First-principles data

RPBE-D3//r2SCAN+rVV10 predicts that acetylacetone (enol) adsorbed on bare α-Al2O3(0001) (coverage 0.73 per nm², intact) (remark: at best metastable, as a reacted form is lower in r2SCAN+rVV10) has an adsorption energy (negative if bound) of -1.80 eV.
rev-vdW-DF2//r2SCAN+rVV10 predicts that TiF4/hydroxylated m-HfO2(-111), OH density 2.3 nm⁻² terminal and 2.3 nm⁻² bridging (adsorbed without dissociation, 0.76/nm²) (remark: not checked against measurements; distant slab atoms move, so it may depend on the cell's size) has an adsorption energy (negative if bound) of -2.35 eV.
RPBE-D3//r2SCAN+rVV10 predicts that NiCp2 adsorbed on Si(100)-(2×1), with one Cl on each dimer atom (adsorbed without dissociation, 0.85/nm²) (remark: not checked against measurements; the gap nearly closes, so it's sensitive to the cell and method) has an adsorption energy (negative if bound) of -0.53 eV.
HSE06-D3//r2SCAN+rVV10 gives AlMeCl2 adsorbed on bare monoclinic ZrO2(-111) (coverage 0.75 per nm², intact) (remark: not checked against measurements; counts from the monomer, though the vapour can be largely dimers) an adsorption energy (negative if bound) of -3.53 eV.
rev-vdW-DF2//r2SCAN+rVV10 predicts that PEt3 adsorbed on α-cristobalite SiO2(101) with 4.9 single silanols per nm² (coverage 0.61 per nm², intact) (remark: the same calculation in r2SCAN+rVV10 missed its lab check) has an adsorption energy (negative if bound) of -0.81 eV.
rev-vdW-DF2 gives SiCl4 adsorbed on Ru(0001), with a full layer of H in fcc hollows (coverage 0.99 per nm², intact) (remark: not checked against measurements) an adsorption energy (negative if bound) of -0.37 eV.
vdW-DF2 gives HfCl4 on clean Ir(111) (adsorbed without dissociation, 0.98/nm²) (remark: the same calculation in r2SCAN+rVV10 missed its lab check) an adsorption energy (negative if bound) of -0.85 eV.
rev-vdW-DF2 predicts that SiO adsorbed on Al-terminated γ-TiAl(110) (remark: this method missed its lab check; some starts fell apart, so it may be short-lived) has an adsorption energy (negative if bound) of -3.02 eV and a formation energy (against H2O(g), SiH4(g) and H2(g)) of -1.71 eV.
CCSD(T)-corrected RPA+rSE//r2SCAN+rVV10 gives SiMe3Cl adsorbed on β-Si3N4(0001) with 6.0 NH2 and 6.0 NH per nm² (adsorbed without dissociation, 0.67/nm²) (remark: not checked against measurements) an adsorption energy (negative if bound) of -0.38 eV.
ωB97M-V//r2SCAN+rVV10 predicts that thiophene adsorbed on bare monoclinic WO3(001) (coverage 0.92 per nm², intact) (remark: not checked against measurements) has an adsorption energy (negative if bound) of -0.81 eV.
rev-vdW-DF2 gives iPr-dad adsorbed on Si-terminated NiSi2(111) (iPr-dad: 1,4-diisopropyl-1,4-diazabutadiene) (remark: this method missed its lab check) an adsorption energy (negative if bound) of -2.68 eV and a formation energy (against CH4(g), NH3(g) and H2(g)) of 5.61 eV.
optB88-vdW//rev-vdW-DF2 predicts that Si2H6 adsorbed on Mo(110) with an Cl precoverage of 5.3 nm⁻² (cell cross-section 1.12 nm^2) (remark: the same calculation in rev-vdW-DF2 missed its lab check on clean surfaces; an adsorbate has partly split; it may split as it lands) has an adsorption energy (negative if bound) of -2.37 eV.
RPBE//rev-vdW-DF2 predicts that Si3H8 on the Mo/Si-terminated (110) surface of tetragonal MoSi2 (remark: the same calculation in rev-vdW-DF2 missed its lab check; an adsorbate has partly split) has an adsorption energy (negative if bound) of -1.81 eV and a formation energy (against SiH4(g) and H2(g)) of -1.60 eV.
vdW-DF2 gives N2H4 on a distorted clean cubic TaN(100) surface (adsorbed without dissociation, 0.65/nm²) (remark: the same calculation in r2SCAN+rVV10 missed its lab check; the thin slab distorts; the surface is metastable, as it has a lower form) an adsorption energy (negative if bound) of -1.27 eV.
rev-vdW-DF2 gives tmeda adsorbed on Si-terminated CoSi2(111) (tmeda: tetramethylethylenediamine) (remark: this method missed its lab check) an adsorption energy (negative if bound) of -1.64 eV and a formation energy (against CH4(g), NH3(g) and H2(g)) of 4.10 eV.
optB88-vdW//rev-vdW-DF2 predicts that Cu(acac)2 adsorbed on Al-terminated θ-CuAl2(001) precovered with 3.8 CH3 per nm² (1.83 nm² cell, acac: acetylacetonate) (remark: the same calculation in rev-vdW-DF2 missed its lab check on clean surfaces; the surface itself rearranges; it may split as it lands; the search may have missed a lower arrangement of the layer) has an adsorption energy (negative if bound) of -4.83 eV.
optB88-vdW//rev-vdW-DF2 gives CH3C(CH2)CH3 adsorbed on Al/Rh-terminated RhAl(110) (remark: the same calculation in rev-vdW-DF2 missed its lab check) an adsorption energy (negative if bound) of -0.89 eV and a formation energy (against CH4(g) and H2(g)) of 2.38 eV.
RPBE-D3//r2SCAN+rVV10 gives AlCl3 on the clean (11-20) surface of 4H-polytype SiC (adsorbed without dissociation, 0.93/nm²) (remark: the same calculation in r2SCAN+rVV10 missed its lab check; counts from the monomer, though the vapour can be largely dimers) an adsorption energy (negative if bound) of -3.25 eV.
RPBE//rev-vdW-DF2 gives SiBr4* on Si-terminated C54-TiSi2(111) (remark: the same calculation in rev-vdW-DF2 missed its lab check) an adsorption energy (negative if bound) of 0.26 eV and a formation energy (against HBr(g), SiH4(g) and H2(g)) of -2.38 eV.
rev-vdW-DF2//r2SCAN+rVV10 predicts that Mo(CO)6 on H-terminated Si0.5Ge0.5(100)-(2×1), with one H per dimer atom (adsorbed without dissociation, 0.82/nm²) (remark: not checked against measurements; one random arrangement of the alloy) has an adsorption energy (negative if bound) of -0.36 eV.
r2SCAN+rVV10 gives SiMe3(NHSiMe3) adsorbed on bare anatase TiO2(101) (adsorbed without dissociation, 0.52/nm²) (remark: not checked against measurements) an adsorption energy (negative if bound) of -1.10 eV.
optB88-vdW//rev-vdW-DF2 predicts that surface-bound H2 on IrSi (011) in the b < a < c axis setting, Si-terminated (remark: the same calculation in rev-vdW-DF2 missed its lab check) has an adsorption energy (negative if bound) of -0.07 eV.
r2SCAN+rVV10 predicts that SiCl2 on clean Cu(111) (adsorbed without dissociation, 1.14/nm²) (remark: this method missed its lab check; a lower site may have been missed; at best metastable, as a reacted form is lower in r2SCAN+rVV10) has an adsorption energy (negative if bound) of -2.37 eV.
r2SCAN+rVV10 gives B2H6 on clean Ni(111) (adsorbed without dissociation, 1.20/nm²) (remark: this method missed its lab check; at best metastable, as a reacted form is lower in r2SCAN+rVV10) an adsorption energy (negative if bound) of -1.07 eV.